Computed values

Within r2SCAN-D4//ωB97X-D3(BJ), the product complex of the gas-phase protonolysis Al(N(CH$_{3}$)$_{2}$)3 + HBr → Al(N(CH$_{3}$)$_{2}$)2Br + HN(CH$_{3}$)$_{2}$ (singlet) (remark: not checked against measurements) is found to have an enthalpy at 298 K relative to the separated reactants of -207.1 kJ/mol.